Computed values

We ran r2SCAN, from the Fermi surface on Ta2W2As in P4mm and found that its mean free-carrier plasma frequency ωpl is 4.04 eV.

When fluorite-type Al2Cu is calculated with r2SCAN, from the Fermi surface, the mean free-carrier plasma frequency ωpl is 8.20 eV.

We ran r2SCAN, from the Fermi surface on Ru3Si4 in I4122 and found that its mean free-carrier plasma frequency ωpl is 2.18 eV.

When the tungsten cobalt silicide WCoSi in Pnma, No. 62 is calculated with r2SCAN, from the Fermi surface, the mean free-carrier plasma frequency ωpl is 2.08 eV.

We ran r2SCAN, from the Fermi surface on the scandium tantalum tungsten carbide ScTaW2C4 in Pnma, No. 62 and found that its mean free-carrier plasma frequency ωpl is 1.53 eV.

When the cobalt aluminum silicide Co2AlSi3 in Pn-3m, No. 224 is calculated with r2SCAN, from the Fermi surface, the mean free-carrier plasma frequency ωpl is 4.19 eV.

When CoGa2Al in Cmcm is calculated with r2SCAN, from the Fermi surface, the mean free-carrier plasma frequency ωpl is 3.58 eV.

When intermetallic NbFeAl in Imma, No. 74 is calculated with r2SCAN, from the Fermi surface, the mean free-carrier plasma frequency ωpl is 2.02 eV.

When intermetallic TiFeOs2Al2 in Cmmm, No. 65 is calculated with r2SCAN, from the Fermi surface, the mean free-carrier plasma frequency ωpl is 3.22 eV.